Compound, Case, Functional, Remark, Result
HfSiO4 (amorphous), "reaction Hf-O + HCl → Hf-Cl + H-O of one molecule with one Hf-O bond, mean over 2 typical bonds", r2SCAN on r2SCAN+rVV10 geometries, "barely checked against measurements; a learned potential made the glass; probably about 0.2 eV too low, to judge by coupled cluster on molecules; the search is unsure in glasses with a metal; many such bonds gave no path; the molecule may have easier ways to react; at some sites the attacked bond doesn't fully break", energy of the transition state with respect to the separated reactants (free molecule and glass) 1.06 eV
amorphous HfO2 with 6.7 OH per nm², "reaction O-H* + HfCp(NMe2)3 → O-Hf(C5H5)(NMe2)2* + HNMe2 (HfCp(NMe2)3 = (cyclopentadienyl)tris(dimethylamido)hafnium) at a full inhibitor layer of 2,2,6,6-tetramethyl-3,5-heptanedione (enol) (bound by Hthd + OH* → C11H19O2* + H2O; 1.7 per nm²), 1.19 nm² cell", rev-vdW-DF2//r2SCAN+rVV10, "not checked against measurements; from a constrained structure, not a true saddle; one patch of a glass that a learned potential made", "E_TS relative to the separated reactants 3.89 eV; activation energy from the adsorbed state 4.56 eV; ΔE‡ shift of the TS level by the inhibitor (inhibited − uninhibited, best site on each) 5.29 eV"